First-principles data

MACE-MPA-0 (machine-learned potential) run on tetragonal Se2 Sn1 Sr1 (space group P4/mmm) finished: Hill shear modulus = 22.15 GPa, isotropic Young's modulus in the Voigt–Reuss–Hill (VRH) scheme = 56.90 GPa, total energy with respect to the Cm structure = 7.82 meV atom⁻¹, Hill-averaged Poisson ratio = 0.285, speed of sound (longitudinal, polycrystalline) = 3.789 km s⁻¹, polycrystalline transverse sound velocity = 2.079 km s⁻¹